DFT results

According to r2SCAN meta-GGA, the complex formed by a beryllium atom occupying a gallium lattice site and a germanium atom occupying a gallium lattice site in β-Ga2O3 [C2/m, monoclinic] (charge state +1, 4-fold coordinated Ga site, C1 symmetry) has an average Be–O bond length over 2 bonds to the defect Be of 1.636 Å and a total spin magnetic moment of 1 Bohr magnetons.